Within DFT-LDA, monoclinic MgSc<sub>3</sub>In<sub>3</sub>HfO<sub>12</sub> [C2] (remark: doubtful: it includes the strain energy of another functional's geometry) is found to have an energy of formation of -2.8 eV/atom.
monoclinic InGa<sub>2</sub>Al<sub>3</sub>P<sub>5</sub>N [Cm] was studied in SCAN, where its energy of mixing from InGa2Al3P6 and InGa2Al3N6 in the P1 structure equals 109.2 meV/atom.
the (010) monoclinic Hg<sub>2</sub>SSe surface [Cm] (6.4 Å thick) was studied in PET-OMAD-S (machine-learned potential), where its surface energy equals 0.2 J/m2.
Within r²SCAN, Se substituting for Sb (site 2 of 5) in InGa6As2Sb5 [R3m] (20% Se) is found to have a lattice constant a of 4.314 Å, a lattice constant c of 72.15 Å, a mean distance from the doped site to its 4 nearest neighbours of 2.558 Å and a change in volume per atom of -0.853 %.
Within RPBE, silver at the lead position in tetragonal lead(II) titanate (with 25% silver) is found to have a theoretical widest gap near the Fermi level of 1.989 eV and a theoretical gap between filled and empty levels of 0.000 eV.
A two-dimensional crystal of orthorhombic Ge<sub>2</sub>SSe [Pmc2<sub>1</sub>] (4-layer) was studied in rev-vdW-DF2, where its cleavage energy equals 0.5 J/m2.
awaruite (FeNi<sub>3</sub>) was studied in GGA-PBE, where its energy of formation equals -0.1 eV/atom.
Within GGA-PBE, nickel at the copper position in hexagonal copper indium disulfide [P6<sub>3</sub>/mmc] (substitution level 1/8) is found to have a net spin moment of the cell of 1 μB and a largest spin moment on one atom of 0.738 μB.
the (100) orthorhombic In<sub>4</sub>AlSb<sub>5</sub> surface [Imm2] (4.6 Å thick) was studied in GGA-PBEsol, where its mean distance to the nearest neighbour equals 2.727 Å, its distance between the film's outermost nuclei equals 3.051 Å and its shortest distance between two atoms equals 2.626 Å.
ZrHf2C2N [C2] was studied in r²SCAN, where its density of states within about 0.4 eV of the Fermi level equals 0.182 states/eV per atom and its energy of mixing from ZrHf2N3 and ZrHf2C3 in the Immm structure equals -70.92 meV/atom.
Within GGA-PBE, Fe substituting for Ni in CoNiSn4 [P4/mmm] (1 in 4) is found to have a density of states within about 0.4 eV of the Fermi level of 0.588 states/eV per atom.
Within revPBE, rhombohedral PtCu<sub>4</sub> [R-3m] (remark: doubtful: it includes the strain energy of another functional's geometry) is found to have an energy of formation of 0.0 eV/atom.
monoclinic Al<sub>3</sub>B<sub>5</sub>N<sub>8</sub> [Cm] was studied in PET-OMat-S (machine-learned potential), where its energy of formation equals -1.0 eV/atom.
Within GGA-PBE, a neutral hafnium vacancy in rhombohedral HfZrC<sub>2</sub> [R-3m] (28-atom simulation cell) is found to have a density of states within about 0.4 eV of the Fermi level of 0.289 states/eV per atom.
Within GGA-PBEsol, Pb substituting for Cu in delafossite YCuO2 [R-3m] (1 in 7) is found to have a lattice constant a of 3.481 Å, a lattice constant c of 17.42 Å, a mean distance from the doped site to its 2 nearest neighbours of 2.338 Å and a change in volume per atom of 1.280 %.
the (10-10) hexagonal Re<sub>2</sub>N surface [P6<sub>3</sub>/mmc] (7.4 Å thick) was studied in GGA-PBEsol, where its mean distance to the nearest neighbour equals 2.112 Å, its distance between the film's outermost nuclei equals 5.510 Å and its shortest distance between two atoms equals 2.097 Å.